[DFT-HSE06] triclinic CoCuH4O4 in P-1, +1.6% uniaxial strain along [100]: net magnetic moment μ = 0.4 Bohr magnetons per atom
[DFT-r2SCAN] trigonal CdMn3Te4 in P-3m1, spins ferromagnetic: net magnetic moment μ = 1.8 Bohr magnetons per atom